According to HSE06, the (100) facet of Ac2MgO4 (space group I4/mmm) (3.9 Å thin film) has a surface energy σ of 0.85 J m⁻². According to HISS, the (11-20) facet of ordered Sr0.5Ca0.5AgAs (space group P-3m1) (6.7 Å thin film) has a CBM depth below vacuum of 3.70 eV. At the r²SCAN+SOC level, a neutral vacant tantalum site (Va_Ta) in TaTi3C2N2 (space group R-3m) (supercell size: 32 atoms, reference: pure elements) shows a formation enthalpy of 5.42 eV. At the PBEsol level, Bi2VTi4 (space group I4/mcm) shows a unit cell dimension a of 10.44 Å, a c-axis lattice parameter of 5.058 Å, a crystallographic density D_x of 7.963 g/cm3, an average nearest-neighbor distance ⟨d_NN⟩ of 2.648 Å and a shortest interatomic distance of 2.529 Å. According to HISS, Bi2MnMgS4Br2 (space group C2/m) (remark: not the ground state) has an electron effective mass m* of 0.42 m0. At the mBEEF level, gold replacing rhodium (Au_Rh) in L12 Rh3Ti (1 out of 24) (remark: doubtful: it includes the strain energy of another functional's geometry) shows an energy of substitution of 0.08 eV. At the PBEsol level, the (010) facet of CoNbP (space group Pnma) (3.6 Å thin film) shows a DOS near E_F (about ±0.2 eV) of 0.819 states/eV per atom. At the HSE06 level, oxygen replacing arsenic (O_As) (site 3 of 3) in Ga5InPAs5 (space group P2) (1 out of 10) shows an energy of substitution of -0.01 eV. According to TM, the (110) surface of Ru2IrSi3 (space group P4/mmm) (8.3 Å film) has a theoretical energy band gap of 0.00 eV. According to PBEsol, PdPt2Sr6 (space group P-31m) (remark: without LO-TO splitting) has a highest phonon wavenumber at q = 0 (without LO–TO splitting) of 144 cm-1. At the rVV10 level, antimony replacing germanium (Sb_Ge) (site 2 of 3) in Ge5Te6 (space group C2/m) (1 out of 15) shows a DOS near E_F (about ±0.4 eV) of 0.499 states/eV per atom. According to vdW-DF2, the (001) facet of Hf2Sc3N4 (space group C2/m) (20.2 Å thin film) has a DOS near E_F (about ±0.2 eV) of 0.436 states/eV per atom. According to PBEsol, chalcopyrite InCuTe2 has a theoretical ε(lowest unoccupied) − ε(highest occupied) of 0.041 eV. At the r2SCAN level, Al2Ru3Ge (space group P2/m) shows a DOS near E_F (about ±0.4 eV) of 0.549 states/eV per atom. According to N12, the (100) facet of Ni2PtCo3 (space group C2/m) (11.4 Å thin film) has a work function Φ of 4.17 eV. According to PBEsol, neutral antisite germanium on the copper sublattice (Ge_Cu) (site 2 of 4) in Al2Cu9Ge (space group P4/mmm) (supercell size: 48 atoms, reference: pure elements) has a formation enthalpy of 0.70 eV.